With PBE0-D3(BJ)/SMD//B3LYP-D4, we obtain for the aqueous Si(SiH3)3–F + H2O reaction (Si–F cleavage, cluster model of Si following a halogen etch) (in neat water with 3 additional explicit waters, associative route) (remark: this method missed its lab check) an overall free-energy barrier ΔG‡ (25 °C, largest climb from the reactants or any earlier minimum) of 73.5 kJ/mol and a log10 of the Eyring rate constant per bond (s⁻¹) in pure water at 25 °C of -0.1.